DFT results

gaseous Ru(cod)(CO)2⁻, doublet, anion of: dicarbonyl(1,5-cyclooctadiene)ruthenium by ωB97X-D3(BJ) -> shortest centre–ligand Ru–C bond distance 1.883 angstrom, max. central atom-ligand distance d(Ru-C) 2.209 angstrom, C–Ru–C angle 98 °, smallest C-Ru-cod angle 124 degrees, largest C-Ru-cod angle 133 degrees
gaseous Ru(allyl)(cod)⁺, singlet, cation of: (allyl)(1,5-cyclooctadiene)ruthenium by ωB97X-D3(BJ) -> shortest centre–ligand Ru–C bond distance 2.067 angstrom, max. central atom-ligand distance d(Ru-C) 2.228 angstrom, allyl-Ru-cod angle 137 degrees
gaseous Ru(CO)3(NH3)⁺, doublet, cation of: amminetricarbonylruthenium by ωB97X-D3(BJ) -> shortest centre–ligand Ru–C bond distance 1.911 angstrom, max. central atom-ligand distance d(Ru-C) 1.990 angstrom, d(Ru–N) 2.194 angstrom, θ_min(C–Ru–C) 89 °, largest C–Ru–C bond angle 178 °, smallest C–Ru–N valence angle 91 °
gaseous Ru(C6H6)(cod), name: (benzene)(1,5-cyclooctadiene)ruthenium by ωB97X-D3(BJ) -> shortest centre–ligand Ru–C bond distance 2.115 angstrom, max. central atom-ligand distance d(Ru-C) 2.250 angstrom, C6H6-Ru-cod angle 180 degrees
gaseous Ru(EtCp)Me(CO)2, name: dicarbonyl(ethylcyclopentadienyl)(methyl)ruthenium by ωB97X-D3(BJ) -> shortest centre–ligand Ru–C bond distance 1.866 angstrom, max. central atom-ligand distance d(Ru-C) 2.288 angstrom, θ_min(C–Ru–C) 86 °, largest C–Ru–C bond angle 92 °, smallest C-Ru-EtCp angle 120 degrees, largest C-Ru-EtCp angle 129 degrees
gaseous Ru(dmbd)(CO)3⁺, doublet, cation of: tricarbonyl(2,3-dimethylbutadiene)ruthenium by ωB97X-D3(BJ) -> shortest centre–ligand Ru–C bond distance 1.944 angstrom, max. central atom-ligand distance d(Ru-C) 2.262 angstrom, θ_min(C–Ru–C) 94 °, largest C–Ru–C bond angle 95 °, smallest C-Ru-dmbd angle 106 degrees, largest C-Ru-dmbd angle 129 degrees
gaseous Ru(CO)3(PH3)⁺, doublet, cation of: tricarbonyl(phosphine)ruthenium by ωB97X-D3(BJ) -> shortest centre–ligand Ru–C bond distance 1.968 angstrom, max. central atom-ligand distance d(Ru-C) 1.981 angstrom, d(Ru–P) 2.380 angstrom, θ_min(C–Ru–C) 91 °, largest C–Ru–C bond angle 179 °, smallest C–Ru–P valence angle 89 °
gaseous Ru(CO)4, name: tetracarbonylruthenium by ωB97X-D3(BJ) -> shortest centre–ligand Ru–C bond distance 1.912 angstrom, max. central atom-ligand distance d(Ru-C) 1.949 angstrom, θ_min(C–Ru–C) 91 °, largest C–Ru–C bond angle 175 °
gaseous Ru(allyl)2, name: bis(allyl)ruthenium by ωB97X-D3(BJ) (remark: a ground state's spin is unsure) -> shortest centre–ligand Ru–C bond distance 2.047 angstrom, max. central atom-ligand distance d(Ru-C) 2.158 angstrom, allyl-Ru-allyl angle 130 degrees
gaseous Ru(C4H6)(CO)2⁺, doublet, cation of: (butadiene)dicarbonylruthenium by ωB97X-D3(BJ) -> shortest centre–ligand Ru–C bond distance 1.939 angstrom, max. central atom-ligand distance d(Ru-C) 2.370 angstrom, C–Ru–C angle 91 °, C-Ru-C4H6 angle 135 degrees
gaseous Ru(CO)4(NMe3)⁻, doublet, in loosely held pieces, anion of: tetracarbonyl(trimethylamine)ruthenium by ωB97X-D3(BJ) -> Ru-C distance (min.) 1.884 angstrom, d(Ru–N) 4.777 angstrom
gaseous Ru(C2H4)(CO)3, name: tricarbonyl(ethylene)ruthenium by ωB97X-D3(BJ) -> shortest centre–ligand Ru–C bond distance 1.883 angstrom, max. central atom-ligand distance d(Ru-C) 2.215 angstrom, θ_min(C–Ru–C) 89 °, largest C–Ru–C bond angle 124 °, smallest C-Ru-C2H4 angle 101 degrees, largest C-Ru-C2H4 angle 158 degrees